Computed values

- BaSrF4 (space group I41/amd): r²SCAN shear modulus 29.4 GPa, Young's modulus 77.0 GPa, Poisson ratio 0.31, density 4.64 g/cm³, hydrostatic bulk modulus 66.9 GPa, universal anisotropy index 0.01
- orthorhombic K2NaInBi2 (space group Ibam): r²SCAN+rVV10 shear modulus 10.3 GPa, Young's modulus 26.1 GPa, Poisson ratio 0.27, density 4.94 g/cm³, hydrostatic bulk modulus 18.8 GPa, universal anisotropy index 0.44
- tetragonal CaNbRh2 (space group P4/mmm): r²SCAN shear modulus 44.1 GPa, Young's modulus 117 GPa, Poisson ratio 0.33, density 7.65 g/cm³, hydrostatic bulk modulus 114 GPa, universal anisotropy index 0.22
- rhombohedral InTi3S6 (space group R-3): r²SCAN shear modulus 19.9 GPa, Young's modulus 49.1 GPa, Poisson ratio 0.23, density 3.22 g/cm³, hydrostatic bulk modulus 23.7 GPa, universal anisotropy index 5.7
- C9H15N5O3 (space group P-1): r²SCAN+rVV10 shear modulus 7.4 GPa, Young's modulus 19.5 GPa, Poisson ratio 0.32, density 1.58 g/cm³, hydrostatic bulk modulus 16.2 GPa, universal anisotropy index 6.0
- orthorhombic Sc5Si4 (space group Pnma): r²SCAN shear modulus 57.5 GPa, Young's modulus 143 GPa, Poisson ratio 0.25, density 3.28 g/cm³, hydrostatic bulk modulus 93.8 GPa, universal anisotropy index 0.16
- orthorhombic Ba2CuGa3 (space group Pmm2): r²SCAN shear modulus 20.0 GPa, Young's modulus 51.7 GPa, Poisson ratio 0.29, density 5.45 g/cm³, hydrostatic bulk modulus 40.8 GPa, universal anisotropy index 0.22
- cubic TiFeNiAl (space group F-43m): r²SCAN shear modulus 99.3 GPa, Young's modulus 248 GPa, Poisson ratio 0.25, density 6.29 g/cm³, hydrostatic bulk modulus 166 GPa, universal anisotropy index 0.25
- orthorhombic CaLaCuTeS2 (space group Cmcm): r²SCAN+rVV10 shear modulus 14.0 GPa, Young's modulus 37.9 GPa, Poisson ratio 0.35, density 4.60 g/cm³, hydrostatic bulk modulus 42.0 GPa, universal anisotropy index 18
- hexagonal TiNbSnC (space group P63mc): r²SCAN shear modulus 82.3 GPa, Young's modulus 211 GPa, Poisson ratio 0.28, density 7.38 g/cm³, hydrostatic bulk modulus 160 GPa, universal anisotropy index 0.22
- orthorhombic Y3Cu4Ge4 (space group Immm): r²SCAN shear modulus 73.7 GPa, Young's modulus 180 GPa, Poisson ratio 0.22, density 7.00 g/cm³, hydrostatic bulk modulus 106 GPa, universal anisotropy index 0.09
- FeRh4CuAl2 (space group P4/mmm): r²SCAN shear modulus 99.3 GPa, Young's modulus 258 GPa, Poisson ratio 0.30, density 9.26 g/cm³, hydrostatic bulk modulus 215 GPa, universal anisotropy index 0.38
- Y3Sc2Zn3 (space group Immm): r²SCAN shear modulus 35.2 GPa, Young's modulus 88.6 GPa, Poisson ratio 0.26, density 4.94 g/cm³, hydrostatic bulk modulus 61.5 GPa, universal anisotropy index 0.48
- MgNiGeO4 (space group Imma): r²SCAN+U shear modulus 100 GPa, Young's modulus 256 GPa, Poisson ratio 0.28, density 5.21 g/cm³, hydrostatic bulk modulus 192 GPa, universal anisotropy index 0.09
- orthorhombic TmRuSi (space group Pnma): r²SCAN shear modulus 60.4 GPa, Young's modulus 160 GPa, Poisson ratio 0.32, density 9.57 g/cm³, hydrostatic bulk modulus 148 GPa, universal anisotropy index 0.52
- Sr2MnAlO5 (space group Ima2): r²SCAN+U shear modulus 63.9 GPa, Young's modulus 165 GPa, Poisson ratio 0.29, density 4.75 g/cm³, hydrostatic bulk modulus 129 GPa, universal anisotropy index 0.40